First-principles data

Within HISS, Hg substituting for Al (site 4 of 4) in Ag5Cu2Al7 (P-6m2) (14.3% Hg) (remark: doubtful: differences from other cells or methods may come from unequal k-meshes, smearings or other settings) is found to have an average DOS within approximately ±0.4 eV of the Fermi level of 0.217 states/eV per atom.

Within PBEsol, Ag_Po in Hg2PoTe (P4/mmm) (1 in 8) is found to have an average DOS within approximately ±0.4 eV of the Fermi level of 0.499 states/eV per atom.

Within vdW-DF3-opt1, a neutral Ru-on-Ti antisite in Ba2TiRuO6 (Fm-3m) (40-atom cell) is found to have an average DOS within approximately ±0.4 eV of the Fermi level of 0.608 states/eV per atom.

Within LDA, CaIr2Ge2 (I4/mmm) is found to have an average DOS within approximately ±0.4 eV of the Fermi level of 0.304 states/eV per atom.